DFT results

1. Mg2CdSe2Te (Cm), Zn substituting for Cd, 1 in 6: LDA theoretical largest energy gap near the Fermi level 1.778 eV, theoretical HOMO-LUMO gap 1.778 eV
2. isokite (MgCaPO₄F), neutral P vacancy, calculated in a cell of 48 atoms: r²SCAN theoretical largest energy gap near the Fermi level 2.575 eV, theoretical HOMO-LUMO gap 1.162 eV
3. rhombohedral Al₇NAs₆ (R3): RS-DDH theoretical largest energy gap near the Fermi level 1.904 eV, theoretical HOMO-LUMO gap 1.904 eV
4. tetragonal ordered Ga₀.₇₅Al₀.₂₅Sb (P-4m2): HSE06 theoretical largest energy gap near the Fermi level 1.002 eV, theoretical HOMO-LUMO gap 1.002 eV
5. trigonal La₂SiBr₂ (P-3m1), Hf-on-La substitution, 1 out of 18: HSE06+D3(BJ) theoretical largest energy gap near the Fermi level 0.534 eV, theoretical HOMO-LUMO gap 0.000 eV
6. PbBiPO5 (P-1), Ge substituting for P, 1 in 6: DD-r2SCANH theoretical largest energy gap near the Fermi level 3.159 eV, theoretical HOMO-LUMO gap 2.062 eV, cell spin magnetic moment 1 μB, highest spin magnetic moment among all atomic sites 0.212 μB
7. cubic Sn₂F₃Cl (P2₁3): HSE06 theoretical largest energy gap near the Fermi level 4.554 eV, theoretical HOMO-LUMO gap 4.554 eV
8. cubic TaCoSr₂O₆ (Fm-3m), Rb-on-Sr substitution, 1 out of 8: HSE06 (remark: doubtful: the cells may be in different spin or electronic states, so their differences needn't come from the stated change) theoretical largest energy gap near the Fermi level 0.972 eV, theoretical HOMO-LUMO gap 0.000 eV, cell spin magnetic moment 7 μB, highest spin magnetic moment among all atomic sites 2.027 μB
9. trigonal Ga₇InSe₅S₃ (P3m1), neutral Ga self-interstitial, calculated in a cell of 48 atoms: SCAN+rVV10 (remark: doubtful) theoretical largest energy gap near the Fermi level 1.139 eV
10. antimony(III) sulfide, neutral Sb vacancy (site 2 of 2) in a sheet, calculated in a cell of 30 atoms: r²SCAN theoretical largest energy gap near the Fermi level 0.775 eV, theoretical HOMO-LUMO gap 0.000 eV
11. orthorhombic AuAgBa₄O₆ (Cmcm), S-on-O substitution (site 3 of 3), 1 out of 12: HSE06 theoretical largest energy gap near the Fermi level 3.200 eV, theoretical HOMO-LUMO gap 3.200 eV
12. double perovskite barium zinc tungstate, neutral antisite Zn on the Ba sublattice, calculated in a cell of 30 atoms: HSEsol theoretical largest energy gap near the Fermi level 3.803 eV, theoretical HOMO-LUMO gap 3.803 eV
13. trigonal Mo₂ZnMgN₄ (P-3m1), C-on-N substitution (next to 3 Mg and 3 Mo), 1 out of 16: HSE06 theoretical largest energy gap near the Fermi level 0.688 eV, theoretical HOMO-LUMO gap 0.000 eV
14. MgGeNb2O8 (Cm), neutral O vacancy (site 4 of 8), 36-atom cell: PBEsol theoretical largest energy gap near the Fermi level 2.437 eV, theoretical HOMO-LUMO gap 0.699 eV
15. monoclinic Cu₂NaH₂Se₂O₁₀ (C2/m), neutral H vacancy, calculated in a cell of 34 atoms: revPBE0 (remark: doubtful) theoretical largest energy gap near the Fermi level 1.272 eV
16. tetragonal PdCs₃H₅ (P4/mbm), neutral Pd vacancy, calculated in a cell of 36 atoms: r2SCAN+rVV10 theoretical largest energy gap near the Fermi level 2.096 eV, theoretical HOMO-LUMO gap 0.000 eV